First-principles data

rock-salt ScS(001) surface (15.4 Å film) was studied in GGA-PBEsol, where its near-Fermi-level density of states (DOS, window half-width ≈ 0.2 eV) equals 0.457 states/eV per atom.
An atomically thin sheet of Se1 Te1 Zr1 (space group P3m1, No. 156) (1 layer) was studied in LDA, where its near-Fermi-level density of states (DOS, window half-width ≈ 0.2 eV) equals 0.274 states/eV per atom.
C1 N2 Ti3(010) surface (space group C2/c, No. 15) (13.5 Å film) was studied in GGA-PBE, where its near-Fermi-level density of states (DOS, window half-width ≈ 0.2 eV) equals 0.357 states/eV per atom.
Within MS2, the (100) surface of CoP (space group Pnma) (12.5 Å film) is found to have a near-Fermi-level density of states (DOS, window half-width ≈ 0.2 eV) of 0.431 states/eV per atom.
Within PW91, the (100) surface of Y2AlSi2 (space group Immm) (4.1 Å film) (remark: doubtful) is found to have a near-Fermi-level density of states (DOS, window half-width ≈ 0.2 eV) of 0.468 states/eV per atom.
Within GGA-PBE, Al1 C1 Si1 Ta1 (space group R3m, No. 160) is found to have a near-Fermi-level density of states (DOS, window half-width ≈ 0.2 eV) of 0.269 states/eV per atom and an average Fermi velocity of 6.362 10⁵ m/s.
Pd1 Si1 (space group P4/nmm, No. 129) was studied in SCAN, where its near-Fermi-level density of states (DOS, window half-width ≈ 0.2 eV) equals 0.235 states/eV per atom and its average Fermi velocity equals 7.423 10⁵ m/s.
Within optB88-vdW, Pt1 Se1 Te1(11-20) surface (space group P3m1, No. 156) (9.8 Å film) is found to have a near-Fermi-level density of states (DOS, window half-width ≈ 0.2 eV) of 0.191 states/eV per atom.
Within vdW-DF2, an atomically thin sheet of ordered NbW0.5Mo0.5S4 (space group Cm, No. 8) (2 layers) is found to have a near-Fermi-level density of states (DOS, window half-width ≈ 0.2 eV) of 0.508 states/eV per atom.
Bi3 Pt2 Sb1(0001) surface (space group R-3, No. 148) (11.9 Å film) was studied in GGA-PBEsol, where its near-Fermi-level density of states (DOS, window half-width ≈ 0.2 eV) equals 0.613 states/eV per atom.
Within GGA-PBEsol, N1 Sr2(11-20) surface (space group R-3m, No. 166) (5.7 Å film) is found to have a near-Fermi-level density of states (DOS, window half-width ≈ 0.2 eV) of 0.618 states/eV per atom.
Within GGA-PBEsol, C1 Ge2 Si2 Sn1(100) surface (space group Imm2, No. 44) (7.5 Å film) (remark: doubtful) is found to have a near-Fermi-level density of states (DOS, window half-width ≈ 0.2 eV) of 0.225 states/eV per atom.
Ge2 La1 Ni2(100) surface (space group I4/mmm, No. 139) (6.2 Å film) was studied in GGA-PBEsol, where its near-Fermi-level density of states (DOS, window half-width ≈ 0.2 eV) equals 0.712 states/eV per atom.
Within PW91, Ni1 Pt1 Si2(010) surface (space group Pmn21, No. 31) (5.4 Å film) is found to have a near-Fermi-level density of states (DOS, window half-width ≈ 0.2 eV) of 0.636 states/eV per atom.
Within GGA-PBE, the (001) surface of RuPd2NiGe2 (space group P-4m2) (13.0 Å film) is found to have a near-Fermi-level density of states (DOS, window half-width ≈ 0.2 eV) of 0.966 states/eV per atom.
fluorite-type LuH2(111) surface (space group Fm-3m, No. 225) (5.8 Å film) was studied in GGA-PBE, where its near-Fermi-level density of states (DOS, window half-width ≈ 0.2 eV) equals 0.228 states/eV per atom.
An atomically thin sheet of Mo1 Pd1 S6 Ti1 (space group Cm, No. 8) (1 layer) was studied in r²SCAN+rVV10, where its near-Fermi-level density of states (DOS, window half-width ≈ 0.2 eV) equals 0.227 states/eV per atom.
The (100) surface of ZrTiSi2 (space group Pmn21) (3.7 Å film) was studied in LDA, where its near-Fermi-level density of states (DOS, window half-width ≈ 0.2 eV) equals 0.752 states/eV per atom.
Within GGA-PBEsol, Cr1 N3 Sr3(0001) surface (space group P63/m, No. 176) (13.1 Å film) (remark: doubtful) is found to have a near-Fermi-level density of states (DOS, window half-width ≈ 0.2 eV) of 0.230 states/eV per atom.
Co6 Ir1(100) surface (space group C2/m, No. 12) (12.4 Å film) was studied in GGA-PBE, where its near-Fermi-level density of states (DOS, window half-width ≈ 0.2 eV) equals 1.150 states/eV per atom, its spin polarisation of the electronic states near the Fermi level equals -59.62 % and its maximum site-projected spin moment equals 1.824 Bohr magnetons.
Within GGA-PBE, Si1 Ti2 Zn1 (space group Pmmm, No. 47) is found to have a near-Fermi-level density of states (DOS, window half-width ≈ 0.2 eV) of 0.770 states/eV per atom.
A (111)-oriented slab of Au (about 7 Å thick, with Fe for the outermost Au) was studied in GGA-PBE, where its near-Fermi-level density of states (DOS, window half-width ≈ 0.2 eV) equals 1.446 states/eV per atom, its spin polarisation of the electronic states near the Fermi level equals -76.70 % and its maximum site-projected spin moment equals 2.978 Bohr magnetons.
Within GGA-PBE, S1 Ti1(11-20) surface (space group P-6m2, No. 187) (4.9 Å film) is found to have a near-Fermi-level density of states (DOS, window half-width ≈ 0.2 eV) of 1.037 states/eV per atom.
Within GGA-PBEsol, Cu1 Sc1 Si1(10-10) surface (space group P-62m, No. 189) (5.5 Å film) is found to have a near-Fermi-level density of states (DOS, window half-width ≈ 0.2 eV) of 0.496 states/eV per atom.